DFT results

We ran r2SCAN on mercury at the indium position (Hg_In) in bixbyite In2O3 (6-fold O-coordinated In site, mean distance 2.19 Å, total magnetic moment 0 μB for q = +1 and 1 μB for q = 0) (remark: this method missed its lab check) and found that its transition level above valence band (+1/0) is 0.37 eV and its transition level below conduction band (+1/0) is 1.30 eV.
When the reaction WCl* → W* + Cl* on Si-terminated tetragonal WSi2(112) precovered with 12.1 Si per nm² (1.24 nm² cell) is calculated with RPBE//rev-vdW-DF2 (remark: this method puts whole depositions too far uphill; the surface itself rearranges; the layer rearranges into a higher form than its reference, and a lower one may exist), the reaction energy (each species adsorbed separately) is -0.34 eV.
When zinc at the silicon position (Zn_Si) in 4H-CSi (P6_3mc) (polytype 4H, site Si_h, q = -1, unpaired electrons: 1, N_def = 1E20 cm^-3, carrier scattering excluded, direction-averaged) is calculated with HSE06 (partly with r²SCAN force constants) + T-matrix and Boltzmann transport (remark: the same calculation in r2SCAN missed its lab check on dopants that give free carriers; the defect's scattering is probably a little low; leaves out scattering by the defect's spin or reorientation; rough, as its electronic state depends on the k-points), the lattice thermal conductivity at 200 K is 308 W/(m K), the lattice thermal conductivity at 400 K is 138 W/(m K) and the lattice thermal conductivity at 600 K is 94.7 W/(m K).
We ran LAK ΔSCF on r²SCAN geometries on an In atom (with a share of the trapped electrons; neighbours O at 2.15, 2.19, 2.23, 2.25 and 2.51 Å; nearest metal Ga at 2.87 Å; 5.15 Å from the defect) at interstitial H (charge -1; as a hydroxyl; nearest metals In at 2.4 Å, In at 2.6 Å, In at 2.8 Å, In at 2.8 Å and In at 3.5 Å) in amorphous In-Ga oxide (In:Ga = 3:1) (remark: not checked against measurements; a learned potential made the glass; it may ionize in a larger cell; metals trap two of the electrons, and in HSE06 such forms are almost never as stable as charge +1; includes a lasting rearrangement of the glass; without the cell's charged background, about 0.2 eV higher per unit of positive charge) and found that its core-level In 3d binding-energy shift (relative to its element's mean in the defect-free film) is -0.61 eV.
We ran r²SCAN+rVV10 on the etch step COF2(g) → COF (on 1 Ga and 1 O) + F (on 2 Zn), with the surface's O-Ga and In-O formed (COF2 breaking its C-F bond) on bare a-InGaZnO4 (A_cell = 1.16 nm²) (remark: one patch of a glass that a learned potential made; the adsorbed state is a chemically bound adduct; the path starts from an adduct) and found that its zero-point correction to the adsorption energy before reaction is 0.08 eV.
When the band of the O-H stretch of weakly hydrogen-bonded OH bonded to Si (the higher in wavenumber of 2 such; one mode per cell) at the reacting site after the step O-H* + BCl3 → O-BCl2* + HCl on α-cristobalite SiO2(101) slab bearing 4.9 single silanols (≡Si-OH) per square nanometer of surface (1.6 nm² per periodic cell) is calculated with r²SCAN+rVV10 (remark: the product may have lower forms), the mean length of the stretching bonds is 0.965 Å, the Cartesian force constant between the bond's two atoms (along the bond) is 48.7 eV/Å² and the hydrogen-bond length from H to O is 2.44 Å.
We ran r²SCAN on HSE06 geometries on the yttrium-titanium pair (Y_Hf–Ti_Hf) in monoclinic HfO2 (charge 0, spin 1/2, about C1 symmetry, nucleus: Hf with 7 O at 2.00 to 2.30 Å, 2.17 Å from the atom with the most spin) (remark: a lower, rearranged state exists) and found that its net spin on the atom (in its Voronoi cell) is -0.012 electrons.
We ran PW6B95-D3(BJ)//ωB97X-D3(BJ) on the Pt(CH2)(CH3)(CO)2···OH product complex formed by gas-phase abstraction from Pt(CH3)2(CO)2 by atomic oxygen (triplet multiplicity) (remark: not checked against measurements) and found that its enthalpy at 298 K relative to the separated reactants is -56.0 kJ/mol.